First-principles data

Within one-shot HSE06 on r2SCAN+rVV10 orbitals and geometries, a substrate-free ZrO2 film 6 cation layers thick, cut parallel to the (110) plane of the tetragonal P42/nmc crystal (O exchanged for NH on both surfaces at 2 per 26 Å² each, indexed to lattice parameters 3.6, 3.6 and 5.2 Å) (remark: not checked against measurements; it may have no barrier to the lower form; sensitive to the arrangement of H; only metastable) is found to have a change in ionisation energy from the bare film (from the bulk band edge, mean of both faces) of -1.91 eV.
Within one-shot HSE06 on r2SCAN+rVV10 orbitals and geometries, a substrate-free Hf0.5Zr0.5O2 film with a thickness of 5 cation layers, cut parallel to the (111) plane of the polar Pca21 crystal (polar axis c, Hf and Zr in alternate planes, with 1 × (O replaced by N on the positive face and H⁺ added on the negative face) per 45 Å² cell) (remark: not checked against measurements; sensitive to the arrangement of H) is found to have a change in ionisation energy from the bare film (from the bulk band edge, mean of both faces) of -0.54 eV.
a substrate-free HfO2 film with a thickness of 4 cation layers, cut parallel to the (010) plane of the polar Pca21 crystal (polar axis [001], H2O-covered surfaces (2 H2O/26 Å² each)) was studied in one-shot HSE06 on r2SCAN+rVV10 orbitals and geometries (remark: not checked against measurements; sensitive to the arrangement of H), where its change in ionisation energy from the bare film (from the bulk band edge, mean of both faces) equals -0.59 eV.